Simulation summary

Compound & Space group & Case & Method & Remark & Result \\
\hline
hafnium orthosilicate & Ima2 & - & AM05 & doubtful & harmonic average of the effective mass of holes over crystal directions 2.056 m_e \\
SnC₂Si₉ & P3 & -2% (0001) biaxial strain & PBE & - & harmonic average of the effective mass of holes over crystal directions 0.379 m_e; E(ε) − E(0) 12.26 meV/atom; direction-averaged in-plane stress σip (positive for tension) -5.716 GPa \\
GeSi3O8 & Pmmm & +2.4% biaxial strain in the (001) plane, other dimensions held & vdW-DF-cx & - & harmonic average of the effective mass of holes over crystal directions 1.266 m_e; E(ε) − E(0) 22.23 meV/atom; direction-averaged in-plane stress σip (positive for tension) 16.66 GPa \\
Cd₄SnSiO₈ & P2/m & - & PBE & doubtful & harmonic average of the effective mass of holes over crystal directions 5.221 m_e \\